{"formula": "AlClI* → AlI* + Cl* step on the (101) face of Al/Cu-terminated θ-CuAl2", "xc": "RPBE//rev-vdW-DF2", "remark": "the surface itself rearranges", "forward activation barrier from the adsorbed reactant [eV]": 0.34}
{"formula": "O2_ad → 2 O_ad on Rh(211) with a preadsorbed Cl layer of 5.6 atoms nm⁻²", "case": "periodic surface cell of 1.07 square nanometres", "xc": "optB88-vdW//rev-vdW-DF2", "remark": "the same calculation in rev-vdW-DF2 missed its lab check on clean surfaces' barriers; an adsorbed state may be short-lived; the saddle is mainly another motion than the bond's breaking", "forward activation barrier from the adsorbed reactant [eV]": 0.16}
{"formula": "reaction Ni(dmap)2* → Ni(dmap)* + dmap* on Ni/Si-terminated NiSi(111) precovered with 2.6 H per nm²", "case": "1.54 nm² cell, dmap: 1-dimethylamino-2-propoxide", "xc": "r2SCAN+rVV10//rev-vdW-DF2", "remark": "the same calculation in rev-vdW-DF2 missed its lab check on clean surfaces' barriers", "forward activation barrier from the adsorbed reactant [eV]": 0.49, "saddle-point energy with respect to the gaseous reactant [eV]": -3.79}
{"formula": "reaction MoH2Cp2* → MoH2(cyclo[CCHCHCHCH])(Cp)* + H* on Mo(110) precovered with 11.4 H per nm²", "case": "periodic surface cell of 1.75 square nanometres", "xc": "RPBE//rev-vdW-DF2", "remark": "an adsorbate's ring lies on the surface, and has nearly left its metal; an adsorbed state may be short-lived; the barrier may be far too high, as the path may not begin at the reactant's lowest pose", "forward activation barrier from the adsorbed reactant [eV]": 1.02}
{"formula": "HCHO* → CH2* + O* on Ru(0001) precovered with 5.9 CH3/nm²", "case": "periodic surface cell of 1.02 square nanometres", "xc": "r2SCAN+rVV10//rev-vdW-DF2", "remark": "the same calculation in rev-vdW-DF2 missed its lab check on clean surfaces' barriers", "forward activation barrier from the adsorbed reactant [eV]": 0.99, "reverse reaction barrier with respect to separately adsorbed products [eV]": 2.01, "ΔE_a,app (covered − clean), with gas-phase reference states [eV]": 0.42}
{"formula": "loss of one O atom from adsorbed OCHC(C)CHO to the Ir(100) surface, leaving CHC(C)CHO* and O*", "xc": "r2SCAN+rVV10//rev-vdW-DF2", "remark": "the same calculation in rev-vdW-DF2 missed its lab check", "forward activation barrier from the adsorbed reactant [eV]": 1.56}